According to DFT-HSE06, the sulfur-bismuth pair (SGe–BiGe) in diamond-cubic Ge (space group Fd-3m) (at the measured lattice, charge 0, spin 1/2, about Cs symmetry, nucleus: Ge with 4 Ge at 2.45 Å, 6.15 Å from the atom with the most spin, mean of 2 alike) (remark: this charge is never the stable one; sensitive to the k-mesh; the isotropic part lacks core polarization) has a ⁷³Ge hyperfine principal value A1 (ordered by increasing magnitude) of -14.2 MHz, a germanium-73 hyperfine tensor eigenvalue with the middle absolute value of -14.5 MHz and a ⁷³Ge principal hyperfine coupling constant (largest in magnitude) of -18.1 MHz.

According to DFT-HSE06, iron incorporated on the germanium sublattice (FeGe) in rutile GeO2 (space group P4_2/mnm) (charge +1, spin 3/2, about D2h symmetry, nucleus: Ge with 6 O at 1.86 to 1.90 Å, 2.89 Å from the atom with the most spin, mean of 2 alike) (remark: the isotropic part lacks core polarization) has a ⁷³Ge hyperfine principal value A1 (ordered by increasing magnitude) of -4.05 MHz, a germanium-73 hyperfine tensor eigenvalue with the middle absolute value of -4.05 MHz and a ⁷³Ge principal hyperfine coupling constant (largest in magnitude) of -4.98 MHz.